{"formula": "aluminum nitride (AlN)", "case": "Y(Al)-Hᵢ complex, charge 0, spin 1/2, about Cs symmetry", "xc": "PBEsol on HSE06 geometries", "remark": "this charge is never the stable one", "total spin population on the Al atoms [electrons]": 0.08, "total spin population on the H atoms [electrons]": 0.47, "total spin population on the N atoms [electrons]": 0.43, "total spin population on the Y atoms [electrons]": 0.02}
{"formula": "corundum (alumina)", "case": "F(O)-Hf(Al) complex, charge -1, spin 1/2, about C1 symmetry", "xc": "DFT-HSE06", "total spin population on the Al atoms [electrons]": 0.20, "total spin population on the F atoms [electrons]": 0.07, "total spin population on the Hf atoms [electrons]": 0.51, "total spin population on the O atoms [electrons]": 0.22}